Computed values

orthorhombic Al3P2As (Imm2, #44)
functional: PET-OMat-S (machine-learned potential)
lowest Γ-point phonon frequency excluding acoustic modes (imaginary reported as negative): 108.8 1/cm